DFT results

We ran ωB97M-V//ωB97X-D3(BJ) on the gas-phase reaction SiCl(CH3)3 + cyclo[OSiH2OSiH2] → Si(CH3)3(OSiH2OSiH2Cl) (second reactant: a molecular model of a siloxane ring of two Si; surface modeled: silica) (remark: not checked against measurements) and found that its reaction enthalpy at 298 K is -136.6 kJ/mol, its Gibbs energy of reaction at 100 °C and 1 bar is -85.3 kJ/mol, its Gibbs energy of reaction at 200 °C and 1 bar is -69.7 kJ/mol, its Gibbs energy of reaction at 300 °C and 1 bar is -54.0 kJ/mol and its Gibbs energy of reaction at 400 °C and 1 bar is -38.2 kJ/mol. We ran CCSD(T)//PBE0-D3(BJ) on the gas-phase reaction RhBr3 + SiH4 → RhHBr2 + SiH3Br (remark: not checked against measurements; a ground state's spin is unsure) and found that its reaction enthalpy at 298 K is -60.5 kJ/mol. We ran PW6B95-D3(BJ)//ωB97X-D3(BJ) on the gas-phase ligand exchange NbH3Cp2 + Al(CH3)3 → NbH2(CH3)Cp2 + AlH(CH3)2 (remark: not checked against measurements) and found that its reaction enthalpy at 298 K is 71.8 kJ/mol. We ran ωB97M-V//PBE0-D3(BJ) on the gas-phase reaction PH2(NHMe) → PH + MeNH2 (remark: not checked against measurements) and found that its reaction enthalpy at 298 K is 218.6 kJ/mol, its Gibbs energy of reaction at 298 K and 1 bar is 176 kJ/mol, its Gibbs energy of reaction at 500 K and 1 bar is 147 kJ/mol and its Gibbs energy of reaction at 700 K and 1 bar is 118 kJ/mol. When the gas-phase reaction Ti(iPr)Cl3 → TiHCl3 + propene is calculated with r2SCAN-D4//PBE0-D3(BJ) (remark: not checked against measurements), the reaction enthalpy at 298 K is 148.7 kJ/mol. When the gas-phase reaction SnCl3(NHEt) → SnHCl3 + HN=CHMe is calculated with r2SCAN-D4//PBE0-D3(BJ) (remark: not checked against measurements), the reaction enthalpy at 298 K is 98.4 kJ/mol. When the gas-phase conversion of TaF5 to Ta(NH2NH)F4 via protonolysis by N2H4 with release of HF is calculated with PW6B95-D3(BJ)//ωB97X-D3(BJ) (remark: the same calculation in ωB97M-V missed its lab check on transition metals' reaction enthalpies), the reaction enthalpy at 298 K is 22.0 kJ/mol. When the gas-phase oxidative addition IrCp(CO) + CH3OH → IrH(CH3O)Cp(CO) is calculated with r2SCAN-D4//ωB97X-D3(BJ) (remark: the same calculation in ωB97M-V missed its lab check on transition metals' reaction enthalpies; strong spin-orbit coupling is left out), the reaction enthalpy at 298 K is -143.0 kJ/mol. We ran CCSD(T)//PBE0-D3(BJ) on the gas-phase reaction SiBr(CH3)3 → Si(CH3)3 + Br (remark: not checked against measurements) and found that its reaction enthalpy at 298 K is 419.8 kJ/mol. We ran CCSD(T)//PBE0-D3(BJ) on the gas-phase reaction SiCl3N(C(CH3)(NCH3))(CH3) → CH3NC(CH3)NCH2 + SiHCl3 (remark: not checked against measurements) and found that its reaction enthalpy at 298 K is 202.9 kJ/mol. When the gas-phase reaction Ti(NHtBu)(OMe)3 → Ti(NH2)(OMe)3 + Me2C=CH2 is calculated with PBE0-D3(BJ) (remark: not checked against measurements), the reaction enthalpy at 298 K is 78.5 kJ/mol and the reaction entropy at 298 K and 1 bar is 187 J/(mol K). We ran PW6B95-D3(BJ)//ωB97X-D3(BJ) on the gas-phase addition of CH3OH to MoOCl4 to form Mo(CH3O)(OH)Cl4 (remark: not checked against measurements) and found that its reaction enthalpy at 298 K is 5.6 kJ/mol. We ran rev-vdW-DF2//PBE0-D3(BJ) on the gas-phase reaction Al(CH3CH(CH2)CH3)Br2 → Al(CH3)Br2 + CH3CHCH2 (remark: not checked against measurements) and found that its reaction enthalpy at 298 K is 75.8 kJ/mol. When the gas-phase protolysis Rh(acac)3 + CH3OH → Rh(CH3O)(acac)2 + Hacac (Hacac: acetylacetone (enol), acac: acetylacetonate) is calculated with PW6B95-D3(BJ)//ωB97X-D3(BJ) (remark: the same calculation in ωB97M-V missed its lab check on transition metals' reaction enthalpies), the reaction enthalpy at 298 K is 141.3 kJ/mol. When the gas-phase reaction TaF3 → TaF2 + F is calculated with ωB97M-V//PBE0-D3(BJ) (remark: a ground state's spin is unsure), the reaction enthalpy at 298 K is 636.5 kJ/mol. We ran PBE0-D3(BJ) on the gas-phase reaction Pt(acac)2 + HF → PtF(acac) + Hacac (acac: acetylacetonato) (remark: not checked against measurements) and found that its reaction enthalpy at 298 K is 191.9 kJ/mol and its reaction entropy at 298 K and 1 bar is 83 J/(mol K).